Computed values

r²SCAN gives Se substituting for S in AgCu2TiS4 (space group I-42m) (1 in 16) a substitution energy of 0.32 eV.